First-principles data

DFT (LDA) predicts that a neutral vacancy on the Cd sublattice in Cd2Hg5Te7 in I-4m2 (calculated in a cell of 28 atoms) (remark: doubtful: the moment doesn't fit the electron count, so bands are partly filled on this k-mesh) has a calculated energy gap between occupied and unoccupied states of 0.000 eV.

HISS predicts that a neutral vacancy on the Te sublattice (next to 2 Mn and 4 Sn) in MnSn4Te5 in I4 (calculated in a cell of 30 atoms) (remark: not the ground state; doubtful: the moment doesn't fit the electron count, so bands are partly filled on this k-mesh) has a calculated energy gap between occupied and unoccupied states of 0.000 eV, a total spin moment m_s of the cell of 13.5 μB and a largest local magnetic moment (spin contribution) of 4.700 μB.

rev-vdW-DF2 predicts that a Ta substitutional on Cu in stannite Cu2HgSnSe4 (1 of 8 replaced) has a calculated energy gap between occupied and unoccupied states of 0.000 eV.

rVV10 gives Ga8BiSe7 in C2/m (close pair) a calculated energy gap between occupied and unoccupied states of 0.000 eV.